Simulation summary

Calculations on Nb7 O11 Si2 in No. 164 with DFT (PBEsol) yield an occupied O p-band center of -7.19 eV.